Simulation summary

At the a thermal average over PBEsol's bands (fitted to HSE06's, with spin-orbit coupling) level, As2Te2Se in R-3m (carriers: electrons) shows an electron conductivity effective mass (HSE06) of 0.127 m0. According to a thermal average over PBEsol's bands (fitted to HSE06's), hexagonal La2O3 in P-3m1 (carriers: electrons) has an electron conductivity effective mass (HSE06) of 1.250 m0. According to a thermal average over PBEsol's bands (fitted to HSE06's), InAlO3 in R3c (carriers: electrons) has an electron conductivity effective mass (HSE06) of 0.326 m0. At the a thermal average over PBEsol's bands (fitted to HSE06's) level, BeP2 in P21 (carriers: electrons) shows an electron conductivity effective mass (HSE06) of 0.492 m0. At the a thermal average over PBEsol's bands (fitted to HSE06's) level, 3R-AgGaO2 (carriers: electrons) shows an electron conductivity effective mass (HSE06) of 0.372 m0. According to a thermal average over PBEsol's bands (fitted to HSE06's, with spin-orbit coupling), Cd3BeTe4 in I-42m (carriers: electrons) has an electron conductivity effective mass (HSE06) of 0.134 m0. At the a thermal average over PBEsol's bands (fitted to HSE06's) level, zinc blende BeTe (carriers: both) shows an electron conductivity effective mass (HSE06) of 0.367 m0. According to a thermal average over PBEsol's bands (fitted to HSE06's), MgZnGeO4 in Imma (carriers: electrons) has an electron conductivity effective mass (HSE06) of 0.310 m0. At the a thermal average over PBEsol's bands (fitted to HSE06's, with spin-orbit coupling) level, PtS2 in P-3m1 (carriers: electrons) shows an electron conductivity effective mass (HSE06) of 0.373 m0.